At the r2SCAN+D3(BJ) level, the CV₂ (001) surface in #60 (12.5 Å film) shows a density of states within about 0.2 eV of the Fermi level of 0.418 states/eV per atom.
At the DFT (PBEsol) level, the (100) surface plane of ZrAl₂Si (zirconium aluminum silicide) in #139 (9.6 Å film) shows a density of states within about 0.2 eV of the Fermi level of 0.399 states/eV per atom.
According to rev-vdW-DF2, the (0001) surface plane of Mg-Ru-In compound Mg₂RuIn in #194 (12.5 Å film) has a density of states within about 0.2 eV of the Fermi level of 0.703 states/eV per atom.
At the hybrid DFT (HSE06) level, the (110) surface of Ti2GeSi3 in Pmm2 (9.0 Å film) (remark: doubtful) shows a density of states within about 0.2 eV of the Fermi level of 0.447 states/eV per atom.
At the WC level, MgPt₂Si₂ (magnesium platinum silicide) in #12 shows a density of states within about 0.2 eV of the Fermi level of 0.274 states/eV per atom.
At the DFT (r2SCAN) level, the (11-20) surface plane of La-Rh-Co-Ga compound LaRh₂CoGa₄ in #166 (4.2 Å film) shows a density of states within about 0.2 eV of the Fermi level of 0.617 states/eV per atom.
At the DFT (PBEsol) level, the (010) surface plane of Mn-Rh-Al compound MnRh₆Al₅ in #65 (12.6 Å film) shows a density of states within about 0.2 eV of the Fermi level of 0.467 states/eV per atom, a spin polarisation near the Fermi level of 18.05 % and a largest spin moment on one atom of 3.403 μB.
At the hybrid DFT (HSE06) level, the (11-20) surface plane of Co-Zn-Ga compound Co₄ZnGa₃ in #166 (6.0 Å film) (remark: doubtful: the cells may be in different spin or electronic states, so their differences needn't come from the stated change) shows a density of states within about 0.2 eV of the Fermi level of 0.235 states/eV per atom.